Computed values

HSE06 gives Ga2AlAsSb2 (space group #156) (uniaxially strained by +0.75% along [0001]) a minimum optical phonon frequency ω_min at the Γ point (imaginary modes negative) of 48.38 cm-1.